Calculated properties

Within r²SCAN, ZnSr2N2 (I4/mmm, #139) is found to have a total magnetic moment per atom of 0.00 μB per atom.
Pt3Gd (Pm-3m, #221) was studied in phonons alone in PBEsol, with the spins held in order, at 300 K, where its electronic mean free path ℓ (300 K, phonon scattering only) equals 11.0 nm and its electron-phonon resistivity ρ_e-ph at room temperature equals 14.08 μΩ cm.